trigonal ZrTiSi2O8 [P321], ordered, space group P321, 0% unlike pairs by r2SCAN -> density 2.301 g/cm^3, average nearest-neighbour interatomic distance 1.724 Å, cell parameter a 5.293 Å, c-axis lattice parameter 19.23 Å
SnSi4 [Imma] by PBE -> density 3.315 g/cm^3, average nearest-neighbour interatomic distance 2.433 Å, cell parameter a 4.019 Å, lattice parameter b 4.021 Å, c-axis lattice parameter 28.64 Å, mean Sn-site bond distance (CN = 4) 2.574 Å
Hg2Cd2SeTe3 [Pmmm] by r2SCAN -> density 8.354 g/cm^3, average nearest-neighbour interatomic distance 2.962 Å, cell parameter a 4.243 Å, lattice parameter b 5.977 Å, c-axis lattice parameter 8.527 Å, mean Hg-site bond distance (CN = 6) 3.002 Å
orthorhombic MoNbSi4 [Amm2] by PBEsol -> density 5.937 g/cm^3, average nearest-neighbour interatomic distance 2.589 Å, cell parameter a 4.027 Å, lattice parameter b 3.280 Å, c-axis lattice parameter 12.76 Å, mean Mo-site bond distance (CN = 10) 2.615 Å
cubic FeSi [Fm-3m] by PBEsol (remark: not the ground state) -> density 5.567 g/cm^3, average nearest-neighbour interatomic distance 2.322 Å, cell parameter a 4.644 Å, smallest separation between any iron atom and another atom 2.322 Å [experimental value: FeSi (P213): density 6.18 g/cm³]
AlInGa2O6 [R3] by PBEsol -> density 6.192 g/cm^3, average nearest-neighbour interatomic distance 1.934 Å, cell parameter a 5.072 Å, c-axis lattice parameter 13.62 Å, mean Al-site bond distance (CN = 6) 1.929 Å
trigonal Cd5MgS5Se [P3m1] by PBEsol -> density 4.574 g/cm^3, average nearest-neighbour interatomic distance 2.516 Å, cell parameter a 4.141 Å, c-axis lattice parameter 20.18 Å, mean Mg-site bond distance (CN = 4) 2.475 Å
Ni2CoIn3 [Cmmm] by r2SCAN -> density 8.471 g/cm^3, average nearest-neighbour interatomic distance 2.586 Å, cell parameter a 5.148 Å, lattice parameter b 9.240 Å, c-axis lattice parameter 4.292 Å, mean Co-site bond distance (CN = 10) 2.616 Å
rhombohedral LaBiAl2O6 [R32] by PBE -> density 7.456 g/cm^3, average nearest-neighbour interatomic distance 2.027 Å, cell parameter a 5.408 Å, c-axis lattice parameter 13.13 Å, mean Bi-site bond distance (CN = 3) 2.419 Å
Sb2MnFeO6 [R3] by PBE (remark: not the ground state) -> density 5.719 g/cm^3, average nearest-neighbour interatomic distance 1.969 Å, cell parameter a 5.629 Å, c-axis lattice parameter 14.29 Å, mean Sb-site bond distance (CN = 6) 2.486 Å
AlGaPAs [I212121] by PBEsol -> density 3.911 g/cm^3, average nearest-neighbour interatomic distance 2.393 Å, cell parameter a 5.559 Å, lattice parameter b 5.561 Å, c-axis lattice parameter 22.26 Å
rhombohedral HfGeO4 [R-3m] by r2SCAN -> density 3.477 g/cm^3, average nearest-neighbour interatomic distance 1.779 Å, cell parameter a 5.988 Å, c-axis lattice parameter 29.09 Å, mean Hf-site bond distance (CN = 4) 1.925 Å